Simulation summary

formula, space group, system, functional, remark, result
ordered inverse spinel Zn2SnO4, P4122, "calcium on the zinc site, 4c Wyckoff site, 4 O neighbors, mean distance 1.99 Å", DD-RSH-CAM, this charge state isn't settled, minimum Ca–O interatomic distance in charge state +1 2.12 angstrom; magnitude of the Ca displacement from its lattice site for defect charge +1 0.21 angstrom; minimum Ca–O interatomic distance in charge state 0 2.16 angstrom; magnitude of the Ca displacement from its lattice site for defect charge 0 0.02 angstrom
m-ZrO2, -, calcium on the zirconium site, r²SCAN, this charge state isn't settled, minimum Ca–O interatomic distance in charge state +1 2.22 angstrom; magnitude of the Ca displacement from its lattice site for defect charge +1 0.27 angstrom
ferroelectric orthorhombic HfO2, -, calcium on the hafnium site, HSE06, -, minimum Ca–O interatomic distance in charge state 0 2.12 angstrom; magnitude of the Ca displacement from its lattice site for defect charge 0 0.24 angstrom; minimum Ca–O interatomic distance in charge state -2 2.18 angstrom; magnitude of the Ca displacement from its lattice site for defect charge -2 0.06 angstrom
MgO, -, calcium on the magnesium site, r²SCAN, this charge state isn't settled, minimum Ca–O interatomic distance in charge state +1 2.20 angstrom; magnitude of the Ca displacement from its lattice site for defect charge +1 0.01 angstrom